* clean (0001) surface of ruthenium, reaction C3H8ClSi* + H2O → SiMe3Cl + OH* at a full inhibitor layer of chlorotrimethylsilane (bound by SiMe3Cl → SiC3H8Cl* + ½ H2; 2.5 per nm²), in-plane cell area 1.57 nm², pressure of the gas 10 Pa: transition-state theory on rev-vdW-DF2//r2SCAN+rVV10 (remark: r2SCAN+rVV10 missed its lab check on layers' densities and losses; a barrierless path may exist; a higher saddle may lie on the way; other bonds change too; some of the layer's molecules broke further as it was packed) log10 of the reverse rate constant in s⁻¹ (250 °C) 3.4, log10 of the reaction probability per collision (250 °C) -3.5
* bare TiN(100), (1,3-cyclohexadiene)(p-cymene)ruthenium adsorbed on a full inhibitor layer of acetic acid (bound by AcOH → C2H3O2* + ½ H2; 5.6 per nm²), less one molecule per cell,, 1.78 nm² cell, gas at 10 Pa: transition-state theory on r2SCAN+rVV10 (remark: not checked against measurements; with estimated vibrations) log10 of the equilibrium fractional coverage by the intact molecule, ignoring reactions (250 °C) -5.3
* amorphous SiO2 with 4.1 OH per nm², (cyclopentadienyl)tris(dimethylamido)hafnium adsorbed on a full inhibitor layer of (dimethylamino)dimethyl(octyl)silane (bound by SiMe2(nOct)(NMe2) + H* → SiC10H23* + C2H7N; 2.8 per nm²), 1.45 nm² cell: transition-state theory on rev-vdW-DF2//r2SCAN+rVV10 (remark: not checked against measurements; one patch of a glass that a learned potential made; the slab has a lower form; with estimated vibrations) Arrhenius activation energy of molecular desorption (250 °C) 0.88 eV, log10 of the rate constant of molecular desorption in s⁻¹ (150 °C) 8.6, log10 of the rate constant of molecular desorption in s⁻¹ (250 °C) 10.6, log10 of the rate constant of molecular desorption in s⁻¹ (350 °C) 12.0
* a-HfO2 substrate with 6.7 OH per nm² after the Ru(PhEt)(Et-chd) precursor has reacted with a surface O-H group to give bound O-Ru(PhEt)(Et-chd·H), reaction Ru(PhEt)(Et-chd·H)* + H2 → RuH(PhEt)(Et-chd·H)* + H* (with that H on an atom that held the fragment), in-plane cell area 1.19 nm², pressure of the gas 10 Pa: transition-state theory on rev-vdW-DF2//r2SCAN+rVV10 (remark: not checked against measurements; a lower path may exist; one patch of a glass that a learned potential made; the precursor's own reaction is doubtful; with estimated vibrations) log10 of the rate constant of the reaction from the adsorbed state in s⁻¹ (250 °C) -0.2
* model Ru native oxide: disordered RuO2 overlayer on Ru(0001), 3.8 OH per nm², reaction C4H9S* + H2 → BuSH + H* at a full inhibitor layer of butanethiol (bound by BuSH + OH* → C4H9S* + H2O; 3.8 per nm²), in-plane cell area 1.57 nm², pressure of the gas 10 Pa: transition-state theory on r2SCAN+rVV10 (remark: this method missed its lab check on layers' densities and losses; a structure isn't fully relaxed; its electronic state is in doubt; one patch of a glass that a learned potential made; other bonds change too; the loss may only thin the layer) log10 of the net rate per site in s⁻¹, ignoring competing reactions (150 °C) -11.2, log10 of the net rate per site in s⁻¹, ignoring competing reactions (250 °C) -7.4, log10 of the net rate per site in s⁻¹, ignoring competing reactions (350 °C) -4.9, log10 of the net rate per site in s⁻¹, ignoring competing reactions (450 °C) -3.5
* bare W(110), reaction [C6H5N]H* + SiH3(NiPr2) → [C6H5N]SiH3* + HNiPr2 (SiH3(NiPr2) = (diisopropylamino)silane) at a full inhibitor layer of aniline (bound by aniline → C6H6N* + ½ H2; 2.7 per nm²), 1.48 nm² cell, gas at 10 Pa: transition-state theory on optB88-vdW//r2SCAN+rVV10 (remark: not checked against measurements; an unconfirmed saddle; other bonds change too; the true top may be higher; with estimated vibrations) log10 of the net rate per site in s⁻¹, ignoring competing reactions (150 °C) 4.2, log10 of the net rate per site in s⁻¹, ignoring competing reactions (250 °C) 4.3, log10 of the net rate per site in s⁻¹, ignoring competing reactions (350 °C) 4.2
* amorphous Al2O3 with 7.2 OH per nm², carrying the product of O-H* + MoO2Br2 → O-MoO2Br* + HBr, reaction MoO2Br* + H2 → MoHO2* + HBr, 1.11 nm² cell: r2SCAN+rVV10 (remark: one patch of a glass that a learned potential made; the slab has a lower form) Bader charge of the reacting Mo atom at the transition state 2.54 e, Bader charge of the reacting Br atom at the transition state -0.41 e
* bare Cu(111), reaction CoCp(CO)2 → Co(C5H5)(CO)* + CO* (CoCp(CO)2 = dicarbonyl(cyclopentadienyl)cobalt) at a full inhibitor layer of acetylacetone (enol) (bound by Hacac → C5H7O2* + ½ H2; 2.7 per nm²), 1.48 nm² cell: r2SCAN+rVV10 (remark: the inhibitors move aside, over an unknown barrier) reacting Co-C distance at the transition state 2.29 Å, reacting Co-Cu distance at the transition state 2.57 Å, reacting C-Cu distance at the transition state 1.99 Å
* 4H-SiC(0001) with 1 ML of H (one atop each surface Si), reaction Si-H* + Ru(PhEt)(Et-chd) → Si-Ru(Et-chd)(PhEt·H)* (Ru(PhEt)(Et-chd) = (1-ethyl-1,4-cyclohexadiene)(ethylbenzene)ruthenium), in-plane cell area 0.98 nm², pressure of the gas 10 Pa: transition-state theory on HSE06-D3(BJ)//r2SCAN+rVV10 (remark: r2SCAN+rVV10 missed its lab check on sticking probabilities; a higher saddle may lie on the way; a lower path may exist; crowded by its periodic images; on the hexagonally stacked one of this polytype's two terraces; the product can fall back, so it assumes a further step that takes 1 s; with estimated vibrations) log10 of the net rate per site in s⁻¹, ignoring competing reactions (150 °C) -31.0, log10 of the net rate per site in s⁻¹, ignoring competing reactions (250 °C) -27.6, log10 of the net rate per site in s⁻¹, ignoring competing reactions (350 °C) -25.3, log10 of the net rate per site in s⁻¹, ignoring competing reactions (450 °C) -23.6
* bare Mo(110), reaction Mo(cht)(CO)3 → Mo(cht)(CO)2* + CO* (Mo(cht)(CO)3 = tricarbonyl(cycloheptatriene)molybdenum) at a full inhibitor layer of acetic acid (bound by AcOH → C2H3O* + O* + ½ H2; 3.9 per nm²), 1.54 nm² cell: rev-vdW-DF2//r2SCAN+rVV10 (remark: not checked against measurements; a spectator ligand has slipped on or left its metal; from a constrained structure, not a true saddle; the top may be a constrained point on the way into the layer) transition-state energy (relative to the separated reactants) 0.62 eV, activation barrier (from the adsorbed state) 1.29 eV, shift of the transition-state energy by the inhibitor (inhibited less uninhibited surface, each at its best site) 5.56 eV
* hydroxylated monoclinic ZrO2(-111), with 4.5 bridging OH per nm², carrying the product of O-H* + Ru(PhEt)(Et-chd) → O-Ru(PhEt)(Et-chd·H)*, reaction Ru(PhEt)(Et-chd·H)* + H2 → RuH(PhEt)* + Et-chd·H2, 1.33 nm² of surface per supercell: HSE06-D3(BJ)//r2SCAN+rVV10 (remark: not checked against measurements; a lower path may exist; its electronic state is in doubt; the saddle may be that of another motion) activation barrier (from the adsorbed state) 1.45 eV, transition-state energy (relative to the separated reactants) 1.22 eV
* Si0.5Ge0.5(100)-(2×1), with one H on each dimer atom, Si3H8 adsorbed, 1.22 nm² cell, gas at 10 Pa: transition-state theory on rev-vdW-DF2//r2SCAN+rVV10 (remark: not checked against measurements; one random arrangement of the alloy) log10 of the equilibrium fractional coverage by the intact molecule, ignoring reactions (250 °C) -9.3